Computed values

r²SCAN+rVV10 predicts that fluorinated anatase TiO2(001), with 4.7 terminal F per nm², after adsorbing 1.6 HF per nm² (1.28 nm² cell) (remark: a rebuilt layer, which a real surface needn't reach; from a provisional projection) has an avg. ICOHP (O–Ti back bonds, intact), before modification, surface O binding 2 added H of -6.51 eV and a final-state average ICOHP of the unbroken back bonds to Ti of surface O atoms having 2 added H neighbors of -2.83 eV.